ordered Ba₀.₅Sr₀.₅TiO₃ (space group Cm, No. 8)
functional: MACE-MPA-0 (machine-learned potential)
energy relative to the P4/mmm structure: -5.53 meV/atom

Ru-Pd compound RuPd (space group R3̄m, No. 166)
functional: revTPSS
remark: doubtful: it includes the strain energy of another functional's geometry
energy relative to the P4/mmm structure: -43.26 meV/atom

copper chloride (CuCl₂) (space group P3̄m1, No. 164)
functional: PBE+D3
remark: doubtful: it includes the strain energy of another functional's geometry
energy relative to the P4/mmm structure: -161.8 meV/atom

ordered Mg₀.₇₅Zn₀.₂₅O (space group Pm3̄m, No. 221)
functional: PW91
remark: doubtful: it includes the strain energy of another functional's geometry
energy relative to the P4/mmm structure: -2.81 meV/atom

lead hafnium niobium oxide (Pb₂HfNbO₆) (space group P4mm, No. 99)
functional: vdW-DF-cx
remark: doubtful: it includes the strain energy of another functional's geometry
energy relative to the P4/mmm structure: 11.34 meV/atom

Mo-Co compound MoCo (space group Pm3̄m, No. 221)
functional: LDA
remark: doubtful: it includes the strain energy of another functional's geometry
energy relative to the P4/mmm structure: 171.6 meV/atom

Ba2ZrTiO6 (space group P4mm)
functional: PBE
energy relative to the P4/mmm structure: 3.97 meV/atom

ordered PbHf₀.₅Ti₀.₅O₃ (space group P4mm, No. 99)
functional: PBE
remark: doubtful: it includes the strain energy of another functional's geometry
energy relative to the P4/mmm structure: -21.88 meV/atom

AlAg (space group Pm-3m)
functional: PBE
remark: doubtful
energy relative to the P4/mmm structure: 53.06 meV/atom

L11 NiCu (space group R-3m)
functional: EAM (force field)
energy relative to the P4/mmm structure: -8.59 meV/atom

lead zirconium tin oxide (Pb₂ZrSnO₆) (space group P4mm, No. 99)
functional: PBEsol
remark: doubtful: it includes the strain energy of another functional's geometry
energy relative to the P4/mmm structure: -30.59 meV/atom

Sr2SnTiO6 (space group Fm-3m)
functional: WC
remark: doubtful: it includes the strain energy of another functional's geometry
energy relative to the P4/mmm structure: -11.66 meV/atom

ordered CaZr₀.₅Hf₀.₅O₃ (space group P4mm, No. 99)
functional: PBE0
remark: doubtful: it includes the strain energy of another functional's geometry
energy relative to the P4/mmm structure: -49.90 meV/atom

strontium hafnium manganese oxide (Sr₂HfMnO₆) (space group I4/m, No. 87)
functional: r2SCAN
remark: doubtful: it includes the strain energy of another functional's geometry
energy relative to the P4/mmm structure: -60.24 meV/atom

Ru-Ir compound RuIr (space group P6̄m2, No. 187)
functional: AM05
remark: doubtful: it includes the strain energy of another functional's geometry
energy relative to the P4/mmm structure: 1.50 meV/atom

Hf-W compound HfW (space group Pm3̄m, No. 221)
functional: MACE-MPA-0 (machine-learned potential)
energy relative to the P4/mmm structure: -167.4 meV/atom

strontium zirconium niobium oxide (Sr₂ZrNbO₆) (space group I4/m, No. 87)
functional: SCAN
remark: doubtful: it includes the strain energy of another functional's geometry
energy relative to the P4/mmm structure: -16.70 meV/atom

sodium bismuth telluride (NaBiTe₂) (space group Fdd2, No. 43)
functional: r2SCAN
energy relative to the P4/mmm structure: -96.23 meV/atom

lithium copper hydride (LiCuH₂) (space group R3̄m, No. 166), starting from the R3̄m structure
functional: optB88-vdW
remark: doubtful: it includes the strain energy of another functional's geometry
energy relative to the P4/mmm structure: -49.38 meV/atom

tungsten rhenium oxide (WReO₆) (space group Fm3̄m, No. 225)
functional: PET-OMat-S (machine-learned potential)
energy relative to the P4/mmm structure: 14.65 meV/atom

lead tin titanium oxide (Pb₂SnTiO₆) (space group R3m, No. 160)
functional: r2SCAN
remark: doubtful: it includes the strain energy of another functional's geometry
energy relative to the P4/mmm structure: -22.50 meV/atom

ordered PbZr₀.₅Ti₀.₅O₃ (space group P4mm, No. 99)
functional: rSCAN
remark: doubtful: it includes the strain energy of another functional's geometry
energy relative to the P4/mmm structure: -50.90 meV/atom

Ag-In compound AgIn (space group R3̄m, No. 166)
functional: r²SCAN+rVV10
remark: doubtful: it includes the strain energy of another functional's geometry
energy relative to the P4/mmm structure: 4.33 meV/atom

ordered Ca₀.₅Ba₀.₅ZrO₃ (space group Amm2, No. 38)
functional: r2SCAN
remark: doubtful: it includes the strain energy of another functional's geometry
energy relative to the P4/mmm structure: -26.22 meV/atom

NiFe (space group R-3m)
functional: PW91
remark: doubtful: it includes the strain energy of another functional's geometry
energy relative to the P4/mmm structure: 73.83 meV/atom

barium tin titanium oxide (Ba₂SnTiO₆) (space group P4/mmm, No. 123), Pmmm initial structure
functional: rSCAN
energy relative to the P4/mmm structure: 0.00 meV/atom

ordered Sr₀.₅Ca₀.₅ZrO₃ (space group Cmmm, No. 65)
functional: LDA
remark: doubtful: it includes the strain energy of another functional's geometry
energy relative to the P4/mmm structure: -76.39 meV/atom

AgSbTe₂ (space group P4₂/mmc, No. 131)
functional: r²SCAN+rVV10
remark: doubtful: it includes the strain energy of another functional's geometry
energy relative to the P4/mmm structure: 93.83 meV/atom

bismuth antimonide (BiSb) (space group Fm3̄m, No. 225)
functional: r²SCAN+SOC
remark: doubtful: it includes the strain energy of another functional's geometry
energy relative to the P4/mmm structure: -21.76 meV/atom

CaPbZr2O6 (space group Amm2)
functional: LAK
remark: doubtful: it includes the strain energy of another functional's geometry
energy relative to the P4/mmm structure: -72.69 meV/atom

Pb2SnHfO6 (space group P4mm)
functional: r²SCAN+rVV10
remark: doubtful: it includes the strain energy of another functional's geometry
energy relative to the P4/mmm structure: -17.90 meV/atom

lithium indium oxide (LiInO₂) (space group P6₃/mmc, No. 194)
functional: r2SCAN
energy relative to the P4/mmm structure: -277.5 meV/atom